{"compound": "rhombohedral PbCo2(AsO4)2", "space_group": "R-3, No. 148", "method": "r2SCAN+U", "mh* (ab plane) [mₑ]": 8.8}
{"compound": "monoclinic Rb2NpSe3", "space_group": "C2/m, No. 12", "method": "r2SCAN+rVV10", "b-axis hole effective mass [mₑ]": 2.4, "hole effective mass along the a axis [mₑ]": 6.3}
{"compound": "BaBi2O6", "space_group": "P-31m", "method": "r2SCAN", "mh* (ab plane) [mₑ]": 5.6, "effective hole mass along the crystallographic c axis [mₑ]": 3.0}
{"compound": "Ba3V4(PO4)6", "space_group": "P21", "method": "r2SCAN+U", "b-axis hole effective mass [mₑ]": 16, "effective hole mass along the crystallographic c axis [mₑ]": 29}
{"compound": "monoclinic SiH2Cl6", "space_group": "C2/c, No. 15", "method": "r2SCAN+rVV10", "hole effective mass at 3° from the c* axis [mₑ]": 4.5, "b-axis hole effective mass [mₑ]": 11, "m* of holes at 3° from the a-axis [mₑ]": 12}
{"compound": "Ni2ZrSnO6", "space_group": "R3", "method": "r2SCAN+U", "mh* (ab plane) [mₑ]": 5.9, "effective hole mass along the crystallographic c axis [mₑ]": 3.4}
{"compound": "monoclinic Fe2InCl8", "space_group": "Cm, No. 8", "method": "r2SCAN+U+rVV10", "hole effective mass mh* at 4° from [001] [mₑ]": 3.7, "b-axis hole effective mass [mₑ]": 23}
{"compound": "monoclinic KGeAsSe3", "space_group": "P21/m, No. 11", "method": "r2SCAN+rVV10", "b-axis hole effective mass [mₑ]": 0.23, "mh* at 9° from [101] [mₑ]": 1.3, "mh* at 5° from [10−1] [mₑ]": 3.2}
{"compound": "orthorhombic RbLaCdTe3", "space_group": "Cmcm, No. 63", "method": "r2SCAN+rVV10", "hole effective mass along the a axis [mₑ]": 0.34, "b-axis hole effective mass [mₑ]": 1.5, "effective hole mass along the crystallographic c axis [mₑ]": 4.0}
{"compound": "monoclinic Cu2UO2(PO4)2", "space_group": "C2/m, No. 12", "method": "r2SCAN", "hole effective mass mh* at 8° from [001] [mₑ]": 5.2, "b-axis hole effective mass [mₑ]": 6.9, "hole effective mass mh* at 8° from the (100) normal [mₑ]": 15}
{"compound": "monoclinic RbUO2(AsO4)", "space_group": "C2/c, No. 15", "method": "r2SCAN", "hole effective mass at 2° from the c* axis [mₑ]": 3.1, "b-axis hole effective mass [mₑ]": 3.5, "m* of holes at 2° from the a-axis [mₑ]": 5.1}
{"compound": "monoclinic SiS2", "space_group": "P21/c, No. 14", "method": "r2SCAN+rVV10", "hole effective mass mh* at 3° from [001] [mₑ]": 3.6, "hole effective mass mh* at 3° from the (100) normal [mₑ]": 10, "b-axis hole effective mass [mₑ]": 22}